Computed values

Pb₃GeS₃Se in R3m, No. 160; optB88-vdW; calculated smallest direct gap: 0.333 eV
Cu2HgIn2SeS4 in Cm; r²SCAN; volume: 22.8 Å³/atom
MgZnSi₂O₆ in I222, No. 23; r²SCAN; volume: 14.0 Å³/atom
In₂Al₂N₃P in Cm, No. 8; LAK (remark: doubtful: it includes the strain energy of another functional's geometry); energy of formation: -0.60 eV/atom
Sr2IrGe in Amm2; rSCAN (remark: doubtful: it includes the strain energy of another functional's geometry); energy of formation: -0.54 eV/atom
α-GeTe in R3m, No. 160; HSE; calculated smallest direct gap: 1.102 eV
Ti₂CuAl₂ in I4mm, No. 107; vdW-DF3-opt2; volume: 14.9 Å³/atom
BiTeF in R-3m; HSE; volume: 26.4 Å³/atom
Cs3RbS2 in P-4m2; r²SCAN (remark: without LO-TO splitting); top optical phonon: 176 cm-1
GeSi2 in I-4m2, +1.2% uniaxial strain along [001]; r²SCAN; volume: 21.0 Å³/atom
IrSbSe in P213, on the lattice of IrSbS; r²SCAN; mean distance to the nearest neighbour: 2.513 Å; mean distance from the Se site to its 4 nearest neighbours: 2.514 Å
ZnAsP in I2₁2₁2₁, No. 24; MACE-MPA-0 (machine-learned potential); lowest optical phonon at the zone centre (negative if imaginary): 58.78 cm⁻¹
wurtzite InAs in P6₃mc, No. 186, +2% uniaxial strain along [11-20]; GGA-PBEsol; energy relative to the unstrained cell: 2.168 meV/atom; uniaxial stress, positive in tension: 1.369 GPa
emplectite (CuBiS₂), at 3 GPa; r²SCAN; longest distance from S to its first shell of neighbours: 2.556 Å; change in volume: -4.617 %
VPtGe in P21/m; r2SCAN+SOC (remark: doubtful: it includes the strain energy of another functional's geometry); energy of formation: -0.42 eV/atom
Hg₄MgS₄Se in R3m, No. 160; r2SCAN+rVV10; volume: 25.6 Å³/atom
WO₃ in P4̄2₁m, No. 113, +0.75% biaxial strain in the (001) plane; HSE (remark: without LO-TO splitting); top optical phonon: 1073 cm-1
ScAs3Se2Te4 in R3m; r2SCAN+rVV10; density: 5.850 g/cm³; mean distance to the nearest neighbour: 2.798 Å; lattice constant a: 3.973 Å; lattice constant c: 58.43 Å; mean distance from the As site to its 6 nearest neighbours: 2.832 Å
R-Nb2O5 in C2/m, -2% uniaxial strain along [001]; PET-OMat-S (machine-learned potential); energy relative to the unstrained cell: 3.704 meV/atom; uniaxial stress, positive in tension: -4.214 GPa
MgTiRhAl in F4̄3m, No. 216; WC; mean electron mass: 1.32 m_e
Rb₂AgRhH₆ in P3̄m1, No. 164, -1.5% biaxial strain in the (0001) plane; optB88-vdW; volume: 15.9 Å³/atom
MgZn₂Se₃ in I4̄m2, No. 119, -2% biaxial strain in the (001) plane; r²SCAN; energy relative to the unstrained cell: 4.436 meV/atom; mean in-plane stress, positive in tension: -1.475 GPa
RbInGeBr₆ in P312, No. 149; r²SCAN (remark: without LO-TO splitting); top optical phonon: 194 cm-1
WPdSi₂ in P4/mmm, No. 123; HSEsol; density of states within about 0.2 eV of the Fermi level: 0.360 states/eV per atom; mean Fermi velocity: 5.032 10⁵ m/s